1. monoclinic InGeF3 (space group P2_1): r2SCAN+rVV10 field gradient Vzz (In) -4.04 ×10²¹ V/m², field gradient's asymmetry (In) 0.66, quadrupole coupling size (In) 75.5 MHz, highest NQR line (In) 12.1 MHz, field gradient Vzz (Ge) -19.0 ×10²¹ V/m², field gradient's asymmetry (Ge) 0.07
2. tetragonal TcHg2NaO4 (space group I-4m2): r2SCAN+rVV10 field gradient Vzz (Na) 0.75 ×10²¹ V/m², field gradient's asymmetry (Na) 0.00, quadrupole coupling size (Na) 1.87 MHz, highest NQR line (Na) 0.937 MHz, field gradient Vzz (Tc) -0.74 ×10²¹ V/m², field gradient's asymmetry (Tc) 0.00
3. TiPd12Sn3 (space group P4/mmm): DFT (r2SCAN) field gradient Vzz (Ti) 0.62 ×10²¹ V/m², field gradient's asymmetry (Ti) 0.00, quadrupole coupling size (Ti) 3.68 MHz, highest NQR line (Ti) 0.788 MHz
4. monoclinic ordered Sc3SiSe0.5S1.5 (space group C2/m): DFT (r2SCAN) field gradient Vzz (Si) -0.66 ×10²¹ V/m², field gradient's asymmetry (Si) 0.40, field gradient Vzz (Se) 1.79 ×10²¹ V/m², field gradient's asymmetry (Se) 0.60
5. monoclinic ThCs2I4Br2 (space group C2/m): r2SCAN+rVV10 field gradient Vzz (Cs) -1.70 ×10²¹ V/m², field gradient's asymmetry (Cs) 0.26, quadrupole coupling size (Cs) 0.141 MHz, highest NQR line (Cs) 0.030 MHz, field gradient Vzz (Th) -17.2 ×10²¹ V/m², field gradient's asymmetry (Th) 0.03
6. tetragonal SnNi2La5 (space group I4/mcm): DFT (r2SCAN) field gradient Vzz (Ni) -4.04 ×10²¹ V/m², field gradient's asymmetry (Ni) 0.15, quadrupole coupling size (Ni) 15.8 MHz, highest NQR line (Ni) 7.94 MHz, field gradient Vzz (Sn) -4.21 ×10²¹ V/m², field gradient's asymmetry (Sn) 0.00
7. cubic Fe5Sc (space group F-43m): DFT (r2SCAN) field gradient Vzz (Sc) 0.00 ×10²¹ V/m²
8. tetragonal PH4Br (space group P4/nmm): r2SCAN+rVV10 field gradient Vzz (P) -0.192 ×10²¹ V/m², field gradient's asymmetry (P) 0.00, field gradient Vzz (H) 1.57 ×10²¹ V/m², field gradient's asymmetry (H) 0.01, quadrupole coupling size (H) 0.108 MHz, highest NQR line (H) 0.081 MHz
9. rhombohedral PaOSeI (space group R3m): r2SCAN+rVV10 field gradient Vzz (Se) 8.53 ×10²¹ V/m², field gradient's asymmetry (Se) 0.00, field gradient Vzz (I) 15.7 ×10²¹ V/m², field gradient's asymmetry (I) 0.00, quadrupole coupling size (I) 261 MHz, highest NQR line (I) 78.3 MHz
10. rhombohedral TaHfCN (space group R3m): DFT (r2SCAN) field gradient Vzz (Hf) 3.02 ×10²¹ V/m², field gradient's asymmetry (Hf) 0.00, quadrupole coupling size (Hf) 246 MHz, highest NQR line (Hf) 52.7 MHz, field gradient Vzz (Ta) -1.80 ×10²¹ V/m², field gradient's asymmetry (Ta) 0.00
11. tetragonal Al2Cu9Ge (space group P4/mmm): DFT (r2SCAN) field gradient Vzz (Al) 0.00 ×10²¹ V/m²
12. La2NiIn10 (space group I4/mmm): DFT (r2SCAN) field gradient Vzz (La) 5.28 ×10²¹ V/m², field gradient's asymmetry (La) 0.00, quadrupole coupling size (La) 26.3 MHz, highest NQR line (La) 5.64 MHz
13. orthorhombic RuTmGe (space group Pnma): DFT (r2SCAN) field gradient Vzz (Ru) 5.52 ×10²¹ V/m², field gradient's asymmetry (Ru) 0.26, quadrupole coupling size (Ru) 61.4 MHz, highest NQR line (Ru) 18.2 MHz, field gradient Vzz (Ge) 5.92 ×10²¹ V/m², field gradient's asymmetry (Ge) 0.07
14. tetragonal ordered CuGa0.5Al0.5S2 (space group I-42m): DFT (r2SCAN) field gradient Vzz (S) 6.85 ×10²¹ V/m², field gradient's asymmetry (S) 0.93, quadrupole coupling size (S) 11.5 MHz, highest NQR line (S) 6.52 MHz
15. tetragonal Co8Mn (space group I4/mmm): DFT (r2SCAN) field gradient Vzz (Mn) -0.07 ×10²¹ V/m², field gradient's asymmetry (Mn) 0.00, quadrupole coupling size (Mn) 0.544 MHz, highest NQR line (Mn) 0.163 MHz
16. monoclinic IrMgNaH4 (space group P2_1/m): DFT (r2SCAN) field gradient Vzz (Na) 1.64 ×10²¹ V/m², field gradient's asymmetry (Na) 0.91, quadrupole coupling size (Na) 4.13 MHz, highest NQR line (Na) 2.33 MHz, field gradient Vzz (Mg) 2.91 ×10²¹ V/m², field gradient's asymmetry (Mg) 0.65
17. trigonal InSbCl6 (space group P3): r2SCAN+rVV10 field gradient Vzz (In) 0.52 ×10²¹ V/m², field gradient's asymmetry (In) 0.00, quadrupole coupling size (In) 9.74 MHz, highest NQR line (In) 1.62 MHz, field gradient Vzz (Sb) 1.65 ×10²¹ V/m², field gradient's asymmetry (Sb) 0.00
18. orthorhombic ordered TlSe0.5S0.5 (space group Fmmm): r2SCAN+rVV10 field gradient Vzz (Se) -24.6 ×10²¹ V/m², field gradient's asymmetry (Se) 0.50, field gradient Vzz (S) -11.3 ×10²¹ V/m², field gradient's asymmetry (S) 0.45, quadrupole coupling size (S) 19.0 MHz, highest NQR line (S) 9.84 MHz
19. trigonal TlGeRuO6 (space group P312): DFT (r2SCAN) field gradient Vzz (Ru) 2.39 ×10²¹ V/m², field gradient's asymmetry (Ru) 0.19, quadrupole coupling size (Ru) 26.5 MHz, highest NQR line (Ru) 7.90 MHz, field gradient Vzz (O) -8.51 ×10²¹ V/m², field gradient's asymmetry (O) 0.20
20. Eu2FeVO6 (space group P21/c): r2SCAN+U field gradient Vzz (Fe) 1.67 ×10²¹ V/m², field gradient's asymmetry (Fe) 0.27, field gradient Vzz (V) 5.57 ×10²¹ V/m², field gradient's asymmetry (V) 0.30, quadrupole coupling size (V) 7.00 MHz, highest NQR line (V) 1.49 MHz
21. tetragonal ordered CaIn4.5Ga0.5 (space group P4/mmm): DFT (r2SCAN) field gradient Vzz (Ga) 0.81 ×10²¹ V/m², field gradient's asymmetry (Ga) 0.00, quadrupole coupling size (Ga) 3.36 MHz, highest NQR line (Ga) 1.68 MHz
22. trigonal Hf2MgSc2 (space group P-3m1): DFT (r2SCAN) field gradient Vzz (Sc) -0.03 ×10²¹ V/m², field gradient Vzz (Mg) -1.66 ×10²¹ V/m², field gradient's asymmetry (Mg) 0.00, quadrupole coupling size (Mg) 7.97 MHz, highest NQR line (Mg) 2.39 MHz, field gradient Vzz (Hf) 18.1 ×10²¹ V/m²
23. orthorhombic CoMnSi: DFT (r2SCAN) field gradient Vzz (Mn) -1.67 ×10²¹ V/m², field gradient's asymmetry (Mn) 0.62, quadrupole coupling size (Mn) 13.3 MHz, highest NQR line (Mn) 3.75 MHz, field gradient Vzz (Co) -2.29 ×10²¹ V/m², field gradient's asymmetry (Co) 0.28
24. MgMnV4O12 (space group P1): r2SCAN+U field gradient Vzz (Mg) 0.63 ×10²¹ V/m², field gradient's asymmetry (Mg) 0.47, quadrupole coupling size (Mg) 3.02 MHz, highest NQR line (Mg) 0.870 MHz, field gradient Vzz (Mn) 2.96 ×10²¹ V/m², field gradient's asymmetry (Mn) 0.78